Formula; Symmetry; Functional; Result
Ga3AlP3Sb; R3m; PBEsol; "G_H 39.27 GPa; VRH-averaged elastic modulus E 99.68 GPa; C11 126.3 GPa; C12 48.41 GPa; C13 37.44 GPa; C33 148.9 GPa"
monoclinic SnGe7Si4; Pm; GFN1-xTB (tight binding); "G_H 33.94 GPa; VRH-averaged elastic modulus E 88.14 GPa; polycrystalline Poisson's ratio ν (Hill average) 0.298; empirical Vickers hardness estimate 5.125 GPa"
tetragonal CrFe2Rh; I4/mmm; PET-OMat-S (machine-learned potential); "G_H 75.91 GPa; VRH-averaged elastic modulus E 194.4 GPa; C11 207.4 GPa; C12 136.2 GPa; C13 111.2 GPa; C33 199.3 GPa"
tetragonal Zn3Se2S; I-4m2; Stillinger-Weber (force field); "G_H 32.29 GPa; VRH-averaged elastic modulus E 84.89 GPa; C11 115.3 GPa; C12 49.49 GPa; C13 61.00 GPa; C33 113.6 GPa"
orthorhombic HfCoSi2; Cmcm; PET-OMat-S (machine-learned potential); "G_H 57.24 GPa; VRH-averaged elastic modulus E 153.9 GPa; polycrystalline Poisson's ratio ν (Hill average) 0.345; polycrystalline longitudinal sound velocity 5.354 km/s; v_t (polycrystal) 2.607 km/s; Debye temperature Θ_D from the average sound velocity 357.9 K"
Pb4SnS5; C2/m; PET-OMAD-S (machine-learned potential); "G_H 25.49 GPa; VRH-averaged elastic modulus E 65.97 GPa; polycrystalline Poisson's ratio ν (Hill average) 0.294; polycrystalline longitudinal sound velocity 3.466 km/s; v_t (polycrystal) 1.872 km/s; Debye temperature Θ_D from the average sound velocity 211.9 K"
orthorhombic MnFeGe; Pnma; MACE-MPA-0 (machine-learned potential); "G_H 49.74 GPa; VRH-averaged elastic modulus E 132.8 GPa; polycrystalline Poisson's ratio ν (Hill average) 0.335"
cubic Sc6Sn2N; Fm-3m; PET-MAD-S 1.6 (machine-learned potential); "G_H 31.26 GPa; VRH-averaged elastic modulus E 82.24 GPa; C11 97.75 GPa; C12 62.44 GPa; C44 45.82 GPa; polycrystalline Poisson's ratio ν (Hill average) 0.315"
monoclinic K2SnSeTe; P21/m; PBEsol; "G_H 7.04 GPa; VRH-averaged elastic modulus E 18.29 GPa; polycrystalline Poisson's ratio ν (Hill average) 0.298"
monoclinic Ca4Bi4O8I3Br; Cm; MACE-MPA-0+D3(BJ) (machine-learned potential); "G_H 21.10 GPa; VRH-averaged elastic modulus E 56.06 GPa; largest normal-mode wavenumber at the simulation cell's Brillouin-zone center 552.3 cm-1; alloy formation enthalpy from the Cmcm parent compounds CaBiO2I and CaBiO2Br 3.985 meV per atom; polycrystalline Poisson's ratio ν (Hill average) 0.329; polycrystalline longitudinal sound velocity 3.629 km/s"
tetragonal MgYAu2; P4/mmm; PET-OMat-S (machine-learned potential); "G_H 23.41 GPa; VRH-averaged elastic modulus E 63.33 GPa; C11 86.89 GPa; C12 54.43 GPa; C13 67.82 GPa; C33 103.8 GPa"
hexagonal MnRhAs; P63mc; PET-OMat-S (machine-learned potential); "G_H 25.34 GPa; VRH-averaged elastic modulus E 70.98 GPa; C11 177.8 GPa; C12 137.2 GPa; C13 92.16 GPa; C33 122.7 GPa"